Calculations on Rb3BSe3 [P63/m] with hybrid DFT (HSE06) yield a ΔE_f of -0.96 eV/atom.
With r2SCAN+U, we obtain for CsTaW6SbO24(NO2) [#146] a ΔE_f of -2.05 eV/atom.
Calculations on Ba2CuO4 [#139] with DFT (r2SCAN) yield a ΔE_f of -1.94 eV/atom.
Calculations on Be2Ge5N8 [#11] with DFT (r2SCAN) yield a ΔE_f of -0.42 eV/atom.
Calculations on Cs2Sb3 [#69] with r2SCAN+rVV10 yield a ΔE_f of -0.51 eV/atom.
With DFT (r2SCAN), we obtain for Sc4NbV3Ir8Sb8 [#81] a ΔE_f of -0.83 eV/atom.
Calculations on LaLuWB6 [#55] with DFT (r2SCAN) yield a ΔE_f of -0.57 eV/atom.
With DFT (r2SCAN), we obtain for MgIn5Ga [#57] a ΔE_f of -0.01 eV/atom.
Calculations on MgAlAsSe [#25] with hybrid DFT (HSE06) yield a ΔE_f of -0.99 eV/atom.
With r2SCAN+U, we obtain for NiGe2O5 [R3] a ΔE_f of -1.69 eV/atom.
With HSE06+D3, we obtain for stannous selenide (SnSe) [#62] a ΔE_f of -0.51 eV/atom. Measurements on it find a formation enthalpy of -88.7 kJ/mol (298.15 K).
Calculations on SnBi6Sb2Se [C2] with r2SCAN+rVV10 yield a ΔE_f of -0.05 eV/atom.
With DFT (r2SCAN), we obtain for Sr2AuSb [#225] a ΔE_f of -1.07 eV/atom.
With DFT (r2SCAN), we obtain for Sc2HfB6 [P6/mmm] a ΔE_f of -0.96 eV/atom.
With r2SCAN+U+rVV10, we obtain for CuTeCl5 [#85] a ΔE_f of -0.68 eV/atom.
Calculations on LiFeRhSi3 [P-3m1] with DFT (r2SCAN) yield a ΔE_f of -0.26 eV/atom.
Calculations on ScW2C3 [#194] with DFT (r2SCAN) yield a ΔE_f of -0.25 eV/atom.
With DFT (r2SCAN), we obtain for ScWB3 [#63] a ΔE_f of -0.73 eV/atom.
With r2SCAN+U, we obtain for LaTi(BO3)2 [P21/m] a ΔE_f of -3.18 eV/atom.
Calculations on Y3ONS2 [#12] with hybrid DFT (HSE06) yield a ΔE_f of -2.57 eV/atom.
Calculations on Ti2MnNi3Sb3 [C2] with DFT (r2SCAN) yield a ΔE_f of -0.55 eV/atom.
Calculations on potassium pentavanadate (K3V5O14) [#2] with r2SCAN+rVV10 yield a ΔE_f of -2.53 eV/atom.
With DFT (r2SCAN), we obtain for TlCuCd2Sb2Se2S4 [#82] a ΔE_f of -0.49 eV/atom.
With DFT (r2SCAN), we obtain for NaCd12In [#46] a ΔE_f of -0.03 eV/atom.